Computed values

At the LC-ωPBE-D3(BJ)/SMD//B3LYP-D4 level, the oxidation by aqueous H2O2 of the Si–Si bond in silicon modeled as a SiH(OH)2–SiH3 cluster (3 further explicit waters, etchant at 1 mol/L, a second alternative to the lowest path found, multistep oxidation) (remark: this method missed its lab check) shows a Gibbs free energy barrier at 25 °C (largest rise from the reactants or any preceding minimum) of 121.1 kJ mol⁻¹.

At the LC-ωPBE-D3(BJ)/SMD//B3LYP-D4 level, the aqueous cleavage of the Si-O bond of Si(OH)3-OSi(CH3)3 (a cluster model of a silylated oxide or low-k film) by OH⁻ (3 further explicit waters, etchant at 1 mol/L, associative path) (remark: this method missed its lab check) shows a Gibbs free energy barrier at 25 °C (largest rise from the reactants or any preceding minimum) of 55.2 kJ mol⁻¹ and a per-bond log10 TST rate (rate in s⁻¹) for 1 M etchant at T = 25 °C of 3.1.

At the ωB97M-V/C-PCM//B3LYP-D4 level, the aqueous reaction SiF2NH(SiH2NH)3 (ring cluster model of silicon nitride) + HF with Si–N cleavage at SiF2-NH (3 additional explicit water molecules, 1 M etchant, associative mechanism) (remark: this method missed its lab check; ωB97M-V's Si-N barriers are far below those from measured etch rates) shows a Gibbs free energy barrier at 25 °C (largest rise from the reactants or any preceding minimum) of 47.0 kJ mol⁻¹ and a per-bond log10 TST rate (rate in s⁻¹) for 1 M etchant at T = 25 °C of 4.6.

According to ωB97M-V/SMD//B3LYP-D4, SiGe oxide etching by acid hydrolysis with H3O⁺(aq) (cluster GeF3-OSiH3, Ge-O bond broken) (3 additional explicit water molecules, 1 M etchant, associative pathway, not the lowest path found) (remark: this method missed its lab check; rough, as a constrained structure stands in for a saddle; the vibrations don't confirm a saddle) has a Gibbs free energy barrier at 25 °C (largest rise from the reactants or any preceding minimum) of 51.1 kJ mol⁻¹.

According to PBE0-D3(BJ)/SMD//B3LYP-D4, the OH⁻-induced splitting of the Si–N bond of the water-solvated silicon nitride cluster Si(OH)3-NHSi(NH2)3 (3 additional explicit water molecules, 1 M etchant, associative pathway, not the lowest path found) (remark: this method missed its lab check; ωB97M-V's Si-N barriers are far below those from measured etch rates) has a Gibbs free energy barrier at 25 °C (largest rise from the reactants or any preceding minimum) of 53.2 kJ mol⁻¹.

At the r2SCAN-D4/SMD//B3LYP-D4 level, acid hydrolysis of the Si–N bond in the silicon nitride cluster model Si(OH)3-NHSi(NH2)3 by H3O⁺ in aqueous solution (3 additional explicit water molecules, 1 M etchant, associative mechanism) (remark: this method missed its lab check; ωB97M-V's Si-N barriers are far below those from measured etch rates) shows a Gibbs free energy barrier at 25 °C (largest rise from the reactants or any preceding minimum) of 55.3 kJ mol⁻¹ and a per-bond log10 TST rate (rate in s⁻¹) for 1 M etchant at T = 25 °C of 3.1.

According to r2SCAN-D4/SMD//B3LYP-D4, the aqueous oxidation of the Si-H bond of SiH2(GeH3)-H (a SiGe cluster model) by peracetic acid with HF (3 additional explicit waters, 1 M preassociated etchant, alternative (not the lowest) path, one-step oxidation) (remark: this method missed its lab check) has a Gibbs free energy barrier at 25 °C (largest rise from the reactants or any preceding minimum) of 80.5 kJ mol⁻¹.

At the LC-ωPBE-D3(BJ)/SMD//B3LYP-D4 level, the reaction of HCl with AlCl2(H2O)–PH2 (model compound for AlP) that cleaves the Al–P linkage in aqueous solution (1 M pre-complexed etchant, +3 explicit H2O, new metal-ligand bond forms first) (remark: this method missed its lab check; the metal has fewer neighbors than in many solids, so may react far more easily than its film; the metal may hold too few waters; ωB97M-V's barriers on metals are below measured ones) shows a Gibbs free energy barrier at 25 °C (largest rise from the reactants or any preceding minimum) of 52.4 kJ mol⁻¹ and a log10(k_Eyring/s⁻¹) per bond at 25 °C with 1 mol/L pre-associated etchant of 3.6.

At the r2SCAN-D4/SMD//B3LYP-D4 level, Si-O scission of Si(CF3)(OH)2-OSiH3 by OH⁻ in water, modelling a low-k film or a silane-derived monolayer (3 additional explicit water molecules, 1 M etchant, associative mechanism) (remark: this method missed its lab check) shows a Gibbs free energy barrier at 25 °C (largest rise from the reactants or any preceding minimum) of 47.8 kJ mol⁻¹ and a per-bond log10 TST rate (rate in s⁻¹) for 1 M etchant at T = 25 °C of 4.4.

At the r2SCAN-D4/SMD//B3LYP-D4 level, the aqueous-phase attack of H2O on the oxide of SiGe (modeled by the Ge(OH)3-OSiH3 cluster) with rupture of the Ge–O bond (1 further explicit water, in pure water, an alternative to the lowest path found, associative path) (remark: this method missed its lab check) shows a Gibbs free energy barrier at 25 °C (largest rise from the reactants or any preceding minimum) of 62.7 kJ mol⁻¹.

At the r2SCAN-D4/SMD//B3LYP-D4 level, the aqueous cleavage of the W-O bond of WO2(OH)-OWO2OH (a cluster model of WO3) by HF2⁻ with NH4⁺ (3 further explicit waters, etchant at 1 mol/L, its parts already together, a path on which the metal first binds the new group) (remark: this method missed its lab check; the vibrations don't confirm a saddle; the metal has fewer neighbors than in many solids, so may react far more easily than its film; the metal may hold too few waters; ωB97M-V's barriers on metals are below measured ones; forms with a further bridge, which can be much lower, were left out) shows a Gibbs free energy barrier at 25 °C (largest rise from the reactants or any preceding minimum) of 53.4 kJ mol⁻¹ and a log10(k_Eyring/s⁻¹) per bond at 25 °C with 1 mol/L pre-associated etchant of 3.4.

At the PBE0-D3(BJ)/SMD//B3LYP-D4 level, the reaction of H3PO4 with Ge(OH)3–OGe(OH)3 (model compound for GeO2) that cleaves the Ge–O linkage in aqueous solution (2 additional explicit water molecules, 1 M etchant, associative pathway, not the lowest path found) (remark: this method missed its lab check) shows a Gibbs free energy barrier at 25 °C (largest rise from the reactants or any preceding minimum) of 41.4 kJ mol⁻¹.

At the ωB97M-V/SMD//B3LYP-D4 level, the aqueous cleavage of the Si-O bond of Si(CH3)(OH)2-OSiH3 (a cluster model of a low-k organosilicate) by HF (6 further explicit waters, etchant at 1 mol/L, associative path) (remark: this method missed its lab check) shows a Gibbs free energy barrier at 25 °C (largest rise from the reactants or any preceding minimum) of 62.3 kJ mol⁻¹, a per-bond log10 TST rate (rate in s⁻¹) for 1 M etchant at T = 25 °C of 1.9 and a log10 k_Eyring (second order, per bond, k in L mol⁻¹ s⁻¹, dilute limit, 25 °C) of 1.9.

At the ωB97M-V/C-PCM//B3LYP-D4 level, the aqueous cleavage of the Zr-O bond of Zr(OSiH3)2(OH)-OSiH3 (a cluster model of a silicate of Zr) by HF with H3O⁺ (3 further explicit waters, etchant at 1 mol/L, its parts already together, an alternative to the lowest path found, a path on which the metal first binds the new group) (remark: this method missed its lab check; the metal has fewer neighbors than in many solids, so may react far more easily than its film; the metal may hold too few waters; ωB97M-V's barriers on metals are below measured ones; forms with a further bridge, which can be much lower, were left out) shows a Gibbs free energy barrier at 25 °C (largest rise from the reactants or any preceding minimum) of 24.2 kJ mol⁻¹.

According to LC-ωPBE-D3(BJ)/SMD//B3LYP-D4, the H2PO4⁻-induced splitting of the Si–N bond of the water-solvated silicon nitride cluster Si(NHSiH3)2(NH2)-NHSiH3 (3 additional explicit water molecules, 1 M etchant, associative mechanism) (remark: this method missed its lab check; ωB97M-V's Si-N barriers are far below those from measured etch rates) has a Gibbs free energy barrier at 25 °C (largest rise from the reactants or any preceding minimum) of 33.3 kJ mol⁻¹ and a per-bond log10 TST rate (rate in s⁻¹) for 1 M etchant at T = 25 °C of 7.0.

According to DLPNO-CCSD(T)/CBS//B3LYP-D4 plus ωB97M-V/SMD solvation, the aqueous cleavage of the Si-N bond of Si(NH2)3-NH2 (a cluster model of silicon nitride) by acid hydrolysis with H3O⁺ (2 further explicit waters, etchant at 1 mol/L, an alternative to the lowest path found, associative path) (remark: this method missed its lab check; ωB97M-V's Si-N barriers are far below those from measured etch rates) has a Gibbs free energy barrier at 25 °C (largest rise from the reactants or any preceding minimum) of 39.3 kJ mol⁻¹.

According to PBE0-D3(BJ)/SMD//B3LYP-D4, the aqueous cleavage of the Al-O bond of [Al(OH)3-OSi(OH)3]⁻ (a cluster model of a silicate of Al) by water (extra explicit H2O: 3, medium: pure water, reaction: hydrolysis) (remark: this method missed its lab check; the metal has fewer neighbors than in many solids, so may react far more easily than its film; the metal may hold too few waters; ωB97M-V's barriers on metals are below measured ones; forms with a further bridge, which can be much lower, were left out) has a Gibbs free energy barrier at 25 °C (largest rise from the reactants or any preceding minimum) of 63.4 kJ mol⁻¹ and a common logarithm of the transition-state theory (TST) rate per bond per second in pure water at 25 °C of 1.7.

According to PBE0-D3(BJ)/SMD//B3LYP-D4, the aqueous cleavage of the Si-O bond of Si(CH2Cl)(CH3)2-OSiH3 (a cluster model of a silylated oxide or low-k film) by OH⁻ (3 further explicit waters, etchant at 1 mol/L, associative path) (remark: this method missed its lab check) has a Gibbs free energy barrier at 25 °C (largest rise from the reactants or any preceding minimum) of 70.9 kJ mol⁻¹ and a per-bond log10 TST rate (rate in s⁻¹) for 1 M etchant at T = 25 °C of 0.4.

At the ωB97M-V/SMD//B3LYP-D4 level, wet-etch cleavage of the Si-C bond of SiF3-C6H5 by HF2⁻ in water (cluster stand-in for an as-deposited or plasma-exposed low-k film) (3 additional explicit water molecules, 1 M etchant, associative mechanism) (remark: this method missed its lab check) shows a Gibbs free energy barrier at 25 °C (largest rise from the reactants or any preceding minimum) of 85.6 kJ mol⁻¹, a per-bond log10 TST rate (rate in s⁻¹) for 1 M etchant at T = 25 °C of -2.2 and a log10 k_Eyring (second order, per bond, k in L mol⁻¹ s⁻¹, dilute limit, 25 °C) of 0.0.

According to PBE0-D3(BJ)/SMD//B3LYP-D4, the aqueous cleavage of the Al-N bond of AlCl2(H2O)-NHAl(OH)2(H2O) (a cluster model of AlN) by HF (3 further explicit waters, etchant at 1 mol/L, a path on which the metal first binds the new group) (remark: this method missed its lab check; the metal has fewer neighbors than in many solids, so may react far more easily than its film; the metal may hold too few waters; ωB97M-V's barriers on metals are below measured ones; forms with a further bridge, which can be much lower, were left out) has a Gibbs free energy barrier at 25 °C (largest rise from the reactants or any preceding minimum) of 49.0 kJ mol⁻¹ and a per-bond log10 TST rate (rate in s⁻¹) for 1 M etchant at T = 25 °C of 4.2.

At the ωB97M-V/SMD//B3LYP-D4 level, the aqueous cleavage of the Si-N bond of Si(OSi(OH)3)(OH)2-NHSiH3 (a cluster model of nitride with silica on it) by HO2⁻ (keeping its O-O bond) (3 further explicit waters, etchant at 1 mol/L, associative path) (remark: this method missed its lab check; ωB97M-V's Si-N barriers are far below those from measured etch rates) shows a Gibbs free energy barrier at 25 °C (largest rise from the reactants or any preceding minimum) of 41.3 kJ mol⁻¹, a per-bond log10 TST rate (rate in s⁻¹) for 1 M etchant at T = 25 °C of 5.6 and a log10 k_Eyring (second order, per bond, k in L mol⁻¹ s⁻¹, dilute limit, 25 °C) of 9.0.

According to r2SCAN-D4/SMD//B3LYP-D4, the aqueous cleavage of the Si-N bond of SiF3-N(CH3)SiH3 (a cluster model of SiCN) by OH⁻ (3 further explicit waters, etchant at 1 mol/L, an alternative to the lowest path found, associative path) (remark: this method missed its lab check; ωB97M-V's Si-N barriers are far below those from measured etch rates) has a Gibbs free energy barrier at 25 °C (largest rise from the reactants or any preceding minimum) of 40.6 kJ mol⁻¹.

At the ωB97M-V/C-PCM//B3LYP-D4 level, the cleavage of the Si–O bond in the Ga silicate model cluster Si(OH)3-OGa(OH)2(H2O) by aqueous HF (3 additional explicit water molecules, 1 M etchant, associative pathway, not the lowest path found) (remark: this method missed its lab check; the metal has fewer neighbors than in many solids, so may react far more easily than its film; the metal may hold too few waters; forms with a further bridge, which can be much lower, were left out) shows a Gibbs free energy barrier at 25 °C (largest rise from the reactants or any preceding minimum) of 66.8 kJ mol⁻¹.

At the DLPNO-CCSD(T)/CBS//B3LYP-D4 plus ωB97M-V/SMD solvation level, the aqueous oxidation of the Si-Si bond of SiH2(NH2)-SiH3 (a cluster model of silicon-rich nitride) by H2O2 (3 extra explicit H2O, [etchant] = 1 M, multistep oxidation, not the lowest path found) (remark: this method missed its lab check; rough, as a constrained structure stands in for a saddle) shows a Gibbs free energy barrier at 25 °C (largest rise from the reactants or any preceding minimum) of 75.3 kJ mol⁻¹.